Computed values

C10H12P2O4 (space group P-1) by r²SCAN+D3(BJ)-ATM -> average volume per atom 10.6 Å³/atom
Al1 Mg2 O6 V1 (space group R3, no. 146) by SevenNet-l3i5 (machine-learned potential) -> VRH shear modulus G 71.34 GPa, E_Hill 185.3 GPa, C11 283.1 GPa, C12 124.4 GPa, C13 83.61 GPa, C33 244.5 GPa